Compound, Case, Method, Remark, log10 of the triplet-channel high-pressure limiting rate coefficient in cm³ molecule⁻¹ s⁻¹ at 100 °C, log10 of the triplet-channel high-pressure limiting rate coefficient in cm³ molecule⁻¹ s⁻¹ at 200 °C, log10 of the triplet-channel high-pressure limiting rate coefficient in cm³ molecule⁻¹ s⁻¹ at 300 °C, log10 of the triplet-channel high-pressure limiting rate coefficient in cm³ molecule⁻¹ s⁻¹ at 400 °C
gas-phase reaction CoCp(CO)2 + SiH(NH2)3 → CoH(CO)2 + Si(NH2)3(cyclo[CHCHCHCHCH]), second reactant: a molecular model of a hydride on nitride; surface modeled: silicon nitride, transition-state theory with Eckart tunneling on PBE0-D3(BJ)//ωB97X-D3(BJ), "not checked against measurements; another of the model's groups binds in the highest saddle, which may lie too low; needs a change of spin, so may be far slower", -32.5, -28.0, -25.7, -24.1